First-principles data

[MACE-MPA-0 (machine-learned potential)] MnO (space group P63mc) (remark: not the ground state): lowest ω_opt(Γ) (< 0 if imaginary) = 61.94 1/cm